When La4B4Cl5 (C2/m) (r²SCAN geometry, b < c < a setting) is calculated with r²SCAN + Boltzmann transport with a constant mean free path (remark: not checked against measurements), the transverse orbital magnetoresistance Δρ/ρ (averaged over three axes, with field times mean free path at 100 T nm) is 1.7 %, the transverse orbital magnetoresistance Δρ/ρ (averaged over three axes, with field times mean free path at 1000 T nm) is 60 %, the longitudinal orbital magnetoresistance Δρ/ρ (averaged over three axes, with field times mean free path at 100 T nm) is 1.2 % and the longitudinal orbital magnetoresistance Δρ/ρ (averaged over three axes, with field times mean free path at 1000 T nm) is 24 %. When gaseous SiF3O⁺ (triplet, cation of: trifluorosiloxy radical) is calculated with ωB97X-D3(BJ), the Hirshfeld charge on the Si atom is 0.88 e, the Hirshfeld charge on the O atom is 0.39 e, the Hirshfeld charge on each F atom is -0.09 e, the Hirshfeld spin population on the Si atom is 0.05, the Hirshfeld spin population on the O atom is 1.91 and the Hirshfeld spin population on each F atom is 0.01. We ran ωB97M-V/SMD//B3LYP-D4 on the aqueous Zr(OH)3-OZr(OH)3 + Cl⁻ reaction (Zr–O cleavage, ZrO2 cluster model) (3 additional explicit water molecules, 1 M etchant, pathway in which the metal first binds the incoming group) (remark: this method missed its lab check; the metal has fewer neighbors than in many solids, so may react far more easily than its film; the metal may hold too few waters; ωB97M-V's barriers on metals are below measured ones; forms with a further bridge, which can be much lower, were left out) and found that its gas-phase electronic part of the Gibbs energy barrier at 25 °C is 35.8 kJ/mol, its continuum solvation part of the Gibbs energy barrier at 25 °C is 12.4 kJ/mol, its zero-point part of the Gibbs energy barrier at 25 °C is 2.9 kJ/mol, its thermal enthalpy part of the Gibbs energy barrier at 25 °C is -3.4 kJ/mol and its entropic (-TΔS) part of the Gibbs energy barrier at 25 °C is 6.3 kJ/mol. When the reaction O-H* + Ru(tmm)(CO)3 → O-Ru(CO)3(tmm·H)* (Ru(tmm)(CO)3 = tricarbonyl(trimethylenemethane)ruthenium) at a full inhibitor layer of butanethiol (bound by BuSH + OH* → C4H9S* + H2O; 3.1 per nm²), less one molecule per cell, on amorphous Ta2O5 with 4.7×10¹⁴ OH/cm² (surface cell area 1.27 nm², p = 10 Pa) is calculated with transition-state theory on ωB97M-V//r²SCAN+rVV10 (remark: not checked against measurements; an unconfirmed saddle; one patch of a glass that a learned potential made; the slab has a lower form; with estimated vibrations), the Arrhenius activation energy of the reaction from the adsorbed state (250 °C) is 0.83 eV, the log10 of the rate constant of the reaction from the adsorbed state in s⁻¹ (250 °C) is 4.4, the log10 of the reverse rate constant in s⁻¹ (250 °C) is 4.2 and the log10 of the forward rate per site in s⁻¹, ignoring the reverse reaction (250 °C) is 0.1.